Computed values

| formula | method | shear modulus [GPa] | Young's modulus [GPa] |
|---|---|---|---|
| cubic rubidium lead trichloride | r2SCAN+rVV10 | 10 | 26 |
| usovite-type Ba2CaCoFe2F14 | r2SCAN+U | 30 | 79 |